formula	symmetry	method	result
FeV$_{3}$O$_{8}$	C2, monoclinic	r²SCAN+U	CBM effective mass 2.20 mₑ
SrAg(HF$_{2}$)F$_{4}$	P$\bar{1}$, triclinic	r²SCAN	b-axis hole mass m$_{h}$,b 3.1 mₑ; effective hole mass along a direction 4° from the a axis 44 mₑ
CuInSn2Se5	Cmc21	r²SCAN+rVV10	ΔE$_{f}$ -0.4 eV/atom
BaPdCuSb$_{2}$	P4/nmm, tetragonal	r²SCAN	mean atoms-in-molecules (AIM) basin volume for Ba 26.1 Å^3; mean atoms-in-molecules (AIM) basin volume for Pd 22.3 Å^3; mean atoms-in-molecules (AIM) basin volume for Cu 16.9 Å^3; mean atoms-in-molecules (AIM) basin volume for Sb 27.8 Å^3
SrFe(AsO$_{4}$)$_{2}$	C2/m, monoclinic	r²SCAN+U	V$_{zz}$(Sr) -9.73 ×10²¹ V/m²; Sr-site field-gradient asymmetry parameter 0.21; absolute value of the nuclear quadrupole coupling constant of strontium 71.7 MHz; highest-frequency Sr NQR line 11.9 MHz; V$_{zz}$(Fe) 1.35 ×10²¹ V/m²; Fe-site field-gradient asymmetry parameter 0.49
Sn$_{4}$OS$_{3}$	Pmn2$_{1}$, orthorhombic	r²SCAN+rVV10	atomic volume 25 Å^3/atom
SrNiSn2	R-3m	r²SCAN	R(450 nm) 41 %; R(550 nm) 37 %; R(633 nm) 42 %; R(650 nm) 43 %
Mg$_{9}$ZnGa$_{2}$	P4/mmm, tetragonal	r²SCAN	number of interstitial electrons per formula unit 0.72